Calculations on VSn2S6 (space group P-3m1) (at 2 GPa) with rev-vdW-DF2 yield a computed band gap of 0.00 eV.
With HSE06@PBE, we obtain for HfSnO4 (space group P2/c) (-2.4% biaxial strain in the (010) plane) a computed band gap of 5.02 eV.
With DFT-r2SCAN, we obtain for BaB6 (space group Pm-3m) a shear modulus (Hill average) of 138.8 GPa, a Young's modulus (Hill average) of 318.0 GPa, an elastic constant C11 of 394.8 GPa, an elastic constant C12 of 26.69 GPa, an elastic constant C44 of 114.8 GPa and a Poisson's ratio (Hill average) of 0.145. Experimentally, BaB6 (Pm-3m) has a Young's modulus of 385.4 GPa (293 K).
Calculations on sinoite (disilicon dinitride oxide) (+3% (010) biaxial strain, out-of-plane dimension fixed) with DFT-PBEsol yield a computed band gap of 4.23 eV.